According to DFT-r2SCAN, Y in place of Hf in the a-HfO2 stack between TiN(001) electrodes, with an added 5.2 O/nm² (2.8 Å from the terminating plane of the electrode at interface 1, local bonding 1 N + 7 O, density per area 8.6×10¹³ cm⁻²) (remark: one site in one model; not checked against measurements) has a ΔH_f at the metal electrode's Fermi level, hcp Y and hcp Hf references of -0.10 eV.